First-principles data

rev-vdW-DF2 gives the reaction Ru(C2H5)Cp(CO)2* → RuCp(CO)2* + C2H5* on Ru(10-15) precovered with 1.8 (Cp) per nm² (1.69 nm² cell) (remark: the barrier may be far too high, as the path may not begin at the reactant's lowest pose) a Ru-C distance in the transition state (breaking bond) of 2.85 Å, a magnitude of the transition state's imaginary frequency (rigid slab) of 163 cm-1, a net Bader charge on the adsorbate in the transition state of -0.85 e and a zero-point correction to the forward barrier of -0.11 eV.